Calculated properties

| crystal | symmetry | theory | hydrostatic pressure coefficient of the energy gap [meV/GPa] | computed dE_g/d ln V [eV] | computed V(∂Eg^dir/∂V) [eV] | K [GPa] |
|---|---|---|---|---|---|---|
| Sc2GeS4 | Pnma, orthorhombic | r2SCAN | -38.6 | 1.68 | 1.25 | 43.4 |